When the (100) surface of C49 HfSi2 [Cmcm] (5.5 Å film) is calculated with MACE-MPA-0 (machine-learned potential), the surface energy is 2.1 J/m².
When Mg2SnSiN4 [I-4] is calculated with GGA-PBEsol, the lattice constant a is 4.711 Å and the lattice constant c is 8.798 Å.
When the (010) face of Ta2O5 [Cmmm] (6.5 Å film) is calculated with GGA-PBEsol, the calculated band gap is 1.9 eV. In the lab, bulk Ta2O5 (phase not stated) shows a band gap of 4.0 eV (approximate).
When the (11-20) face of theta-TaN (8.8 Å film) is calculated with LDA, the density of states within about 0.2 eV of the Fermi level is 0.505 states/eV per atom.